Simulation summary

## tetragonal ordered CdGe0.5Si0.5As2 (I-4), partner: Zn(0001), face: (1 1 0)
r2SCAN results
r2SCAN work of adhesion to Zn(0001): 0.47 J m-2
ratio of work of adhesion to work of cohesion for the interface with Zn(0001) (DFT-r2SCAN): 0.599

## HfCuSiAs (P4/nmm), partner: Zn(0001), face: (1 1 0)
r2SCAN results
r2SCAN work of adhesion to Zn(0001): 1.48 J m-2
ratio of work of adhesion to work of cohesion for the interface with Zn(0001) (DFT-r2SCAN): 1.902